First-principles data

With DFT-r2SCAN, we obtain for interstitial O near the SiO2/4H-SiC interfaces on both polar faces (model 3) (2.8 Å past interface 1 into amorphous SiO2 on the 4H-SiC(0001) Si face, bonds to 2 Si when charged 0, to 2 Si when charged -2) (remark: one site in one model; the defect moves or rebonds away from this site; the same calculation in HSE06 missed its lab check) an Et − Ev (0/-1), 4H-SiC of 0.83 eV.